DFT results

| formula | space group | system | method | remark | result |
|---|---|---|---|---|---|
| Zr2TiGa | P4/mmm | on the lattice of Zr2TiSn | DFT-PBEsol | doubtful | mean Fermi velocity 2.336 10⁵ m/s |
| RbCsSbF$_{5}$ | #38 | - | DFT (r2SCAN) | - | electron effective mass 1.17 electron masses |
| Si$_{2}$Ge$_{3}$C | #44 | +1% (001) biaxial strain, out-of-plane dimension fixed | DFT-PBEsol | - | lowest optical phonon at the zone centre (negative if imaginary) 92.77 cm⁻¹ |
| VZrI$_{6}$ | #162 | - | HSE06+D3(BJ) | not the ground state | volume 35.0 Å³ per atom |
| Au$_{2}$PtBa$_{3}$P$_{3}$ | #155 | - | hybrid DFT (HSE06) | - | bulk modulus 69 GPa |
| SnLi$_{2}$SSe$_{2}$ | #44 | - | LC-ωPBE | - | bulk modulus 35 GPa |
| ScNi$_{2}$Ge$_{2}$ | #139 | - | HSE12s+SOC | - | volume 14.8 Å³ per atom |
| ZrCa$_{6}$Se$_{8}$ | #225 | +2.4% (111) biaxial strain | hybrid DFT (HSE06) | - | calculated band gap 2.48 eV |